DFT results

crystal; system; method; remark; ²⁹Si HFC Axx (principal value of smallest magnitude) [MHz]; ²⁹Si principal hyperfine coupling constant (intermediate in magnitude) [MHz]; largest-magnitude principal value of the ²⁹Si hyperfine tensor [MHz]
diamond cubic Si; Mn_i–B_Si pair, charge +1, spin 5/2, about C3v symmetry, nucleus: Si with 4 Si at 2.35 to 2.36 Å, 4.84 Å from the atom with the most spin, mean of 3 alike; HSE06; the isotropic part lacks core polarization; -2.50; -2.54; -4.60